{"formula": "the aqueous cleavage of the Si-O bond of Si(OH)3-OHf(OH)3 (a cluster model of a silicate of Hf) by HF2⁻", "case": "3 further explicit waters, etchant at 1 mol/L, associative path", "xc": "ωB97M-V/C-PCM//B3LYP-D4", "remark": "this method missed its lab check; includes the metal's uptake of water; the metal may hold too few waters; forms with a further bridge, which can be much lower, were left out", "Gibbs energy of the reactant complex relative to the separated reactants (25 °C) [kJ/mol]": -83.9}
{"formula": "titanium mononitride", "sg": "#225", "case": "ordered substitutional alloy with F occupying 1/8 of the N sites, neutral Ti8N7F cell of symmetry Fm-3m, in tension along [100], other stresses relaxed", "xc": "r²SCAN", "strain energy (at 1% tensile strain) [meV/atom]": 1.4, "strain energy (at 2.5% tensile strain) [meV/atom]": 8.2, "strain energy (at 5% tensile strain) [meV/atom]": 29.3, "strain energy (at 7.5% tensile strain) [meV/atom]": 59.5, "strain energy (at 10% tensile strain) [meV/atom]": 95.4, "strain energy (at 12.5% tensile strain) [meV/atom]": 133.7}
{"formula": "aluminium phosphide", "sg": "#216", "case": "Mg substituting for Al at the P core of a 30° Shockley partial, Burgers vector 1/6⟨112⟩, line along ⟨110⟩, glide plane (111), core structure: glide set, with its core atoms paired along the line, one defect per 15.5 Å of line", "xc": "r²SCAN", "remark": "this method missed its lab check in Si; the clean dislocation would itself be charged; includes the potential of a charged line, which depends on the cell", "binding energy to the dislocation (positive if they attract, charge -1) [eV]": 0.64}
{"formula": "zinc-blende-type AlN alloyed with Zn and Sn at cation fractions of 25% and 25%, respectively", "case": "relaxed lattice parameters and positions (zero stress), one Al24Zn12Sn12N48 SQS, no configurational averaging", "xc": "r²SCAN+rVV10", "remark": "not checked against measurements", "energy relative to the wurtzite phase [meV per formula unit]": 3.7}
{"formula": "bare Si(001)-2×1", "case": "band of the bend of SnH bonded to three Si (2 modes per cell) at the reacting site after the step GeH4(g) → GeH3* + H* (at the two atoms of one dimer (bare Si and bare Sn)), slab model with a cell area of 2.4 nm²", "xc": "rev-vdW-DF2", "remark": "the product may have lower forms", "harmonic wavenumber (intensity-weighted mean) [cm-1]": 433}
{"formula": "Gd-doped antipolar orthorhombic Pbca HfO2 with 6.25% Gd on the cation sites and 1.56% charge-compensating O vacancies on the O sites", "case": "epitaxial constraint: polar phase (111), biaxial strain +1%, orientation of lowest energy for this phase, 1 SQS, Hf30Gd2O63", "xc": "HSE06 on r²SCAN+rVV10 geometries", "remark": "not checked against measurements; 4f levels left out", "highest filled level relative to the polar Pca21 film's (aligned at the anions) [eV]": -0.10, "lowest empty level relative to the polar Pca21 film's (aligned at the anions) [eV]": 0.57}
{"formula": "ZnSnO3 in non-crystalline form", "case": "reaction Zn-O + HF → Zn-F + H-O of one molecule with one Zn-O bond, at one 2.07 Å bond between the attacked Zn (bonded to 4 O) and the leaving O (bonded to 3 Zn and 1 Sn, at 97°, 111° and 125° to the bond), selected for its low transition state", "xc": "PBE0-D3(BJ) on r²SCAN+rVV10 geometries", "remark": "the same calculation in r2SCAN+rVV10 missed its lab check on reaction energies; a learned potential made the glass; other bonds change too; the search is unsure in glasses with a metal; the molecule falls apart with no barrier; includes a lasting rearrangement of the glass", "reaction energy (from the free gas and the empty glass, negative if favourable) [eV]": -0.55}
{"formula": "HBr adsorbed on GaN(10-10), with one F on each top Ga and one H on each top N", "case": "coverage 1.01 per nm², intact", "xc": "r²SCAN+rVV10", "deformation energy of the surface [eV]": 0.03, "deformation energy of the adsorbate [eV]": 0.00, "interaction energy of the deformed adsorbate and surface [eV]": -0.52, "nonlocal dispersion term of the adsorption energy [eV]": -0.16, "zero-point energy change on adsorption [eV]": 0.04, "highest harmonic wavenumber of the adsorbate [cm-1]": 2544}
{"formula": "zinc-blende ZnS(110), with one H2S for each top Zn, a third of them split into SH and H", "case": "C atom (in C5H16NSi, which has no bond to the surface; bonded to 3 H and Si; one of 3 alike) of reacted SiMe3(NMe2) (turned into C5H16NSi (with H from the slab, with no bond to the surface)), coverage 0.82 per nm²", "xc": "r²SCAN ΔSCF on r²SCAN+rVV10 geometries", "remark": "not checked against measurements; the surface is metastable, as it has a lower form; other products may be lower", "core-level C 1s binding-energy shift (relative to C bonded to 3 H and Si in gaseous SiMe3(NMe2)) [eV]": 0.81, "initial-state part of the C 1s shift (relative to C bonded to 3 H and Si in gaseous SiMe3(NMe2)) [eV]": 1.73, "final-state (screening) part of the C 1s shift (relative to C bonded to 3 H and Si in gaseous SiMe3(NMe2)) [eV]": -0.92}
{"formula": "HfZrO4", "sg": "P21", "case": "Pd on Zr's site, an ordered alloy", "xc": "DD-RSH-CAM", "emission width at 300 K (electron capture at charge -1) [eV]": 0.82}
{"formula": "amorphous indium gallium zinc oxide with an atomic ratio of In:Ga:Zn = 3:1:2", "case": "H atom (neighbours In at 1.81 Å (which has 5 O); nearest O at 2.69 and 2.72 Å) at an O vacancy with one H 2.1 Å away (charge -1; as H on metal; the missing O was bonded to 3 In; the metals nearest to the vacant site are In at 1.8 Å, In at 2.1 Å, In at 2.5 Å, In at 3.7 Å and In at 3.7 Å)", "xc": "r²SCAN", "remark": "such values missed their lab check, which had only other elements; a learned potential made the glass; the structure isn't a minimum in HSE06; it may ionize in a larger cell; metals trap two of the electrons, and in HSE06 such forms are almost never as stable as charge +1", "quadrupole coupling C_Q of ²H [MHz]": 0.043, "field-gradient asymmetry η": 0.24}
{"formula": "4H-SiC (P63mc) doped with thallium to 3.0×10²¹ cm⁻³ (6.25% of the carbon sites)", "case": "dopants: neutral and periodic, site: hexagonal, neighbors: 4 Si, lattice: undoped r2SCAN, site symmetry: 3m, SOC: off", "xc": "LAK on r²SCAN geometries", "remark": "not checked against measurements; the structure may be peculiar to so small a cell; another form is close in energy, and other methods may prefer it; the conduction band edge is ill-defined", "shift on doping of the fourth-lowest level into which the conduction band edge splits [eV]": 0.430, "spectral weight of the fourth-lowest level into which the conduction band edge splits [%]": 20}
{"formula": "substitutional Cl_Si at the coincidence-site interface of C54-structure TiSi2(001) with bcc-Ta(110)", "case": "one solute per 1.18 nm² of interface, 6:15 commensurate surface cells, twist angle 10.7°, in-plane strains of 1.6% and 0.2% in Ta, axes chosen so that a < b < c", "xc": "r²SCAN", "remark": "not checked against measurements; an idealized interface, with no sites tried inside the Ta; the conductor would break within itself first", "free-surface segregation energy from a substitutional site in bulk TiSi2 (negative if bound) (solute on the Ta fracture surface) [eV]": -4.37}
{"formula": "amorphous indium gallium zinc oxide with an atomic ratio of In:Ga:Zn = 4:1:1", "case": "In atom (bonded to 5 O; to 6 O without the defect; 2.70 Å from the defect) at an O vacancy holding one H (charge -1; as H on metal; the missing O was bonded to 4 In; nearest metals In at 1.9 Å, In at 1.9 Å, In at 2.2 Å, In at 2.7 Å and In at 3.9 Å)", "xc": "r²SCAN", "remark": "not checked against measurements; a learned potential made the glass; it may ionize in a larger cell; metals trap two of the electrons, and in HSE06 such forms are almost never as stable as charge +1; without the cell's charged background, about 0.2 eV higher per unit of positive charge; with the core hole its sign may differ", "initial-state In 1s binding-energy shift (relative to its element's mean in the defect-free film) [eV]": -0.19, "initial-state In 1s binding-energy shift (relative to the same atom without the defect) [eV]": 0.12}
{"formula": "α-cristobalite SiO2(101) with 4.9 single silanols per nm² after addition of 1.2 HCl per nm²", "case": "recoil ejection of H2O from the surface, individual trajectory after a 7.274 eV surface-normal kick toward the vacuum on H2O as a whole, linked to the slab by 1 O–Si bond, its O located 1.40 Å below the uppermost atom, 1.63 nm² cell at 0 K", "xc": "r²SCAN molecular dynamics", "remark": "may be off, as the trajectory didn't conserve energy well", "kinetic energy of the H2O along the normal (at 6.38 fs) [eV]": 5.07, "kinetic energy of the H2O along the normal (at 13.99 fs) [eV]": 2.86, "kinetic energy of the H2O along the normal (at 24.44 fs) [eV]": 1.53, "kinetic energy of the H2O along the normal (at 39.95 fs) [eV]": 0.87, "kinetic energy of the H2O along the normal (at 56.24 fs) [eV]": 0.65, "kinetic energy of the H2O along the normal (at 76.67 fs) [eV]": 0.52}
{"formula": "the reaction CH3C(O)2CHC(O)O* + O* → CH3C(O)2CC(O)O* + OH* on Rh(100)", "xc": "RPBE//rev-vdW-DF2", "activation barrier from the separately adsorbed reactants [eV]": 1.68}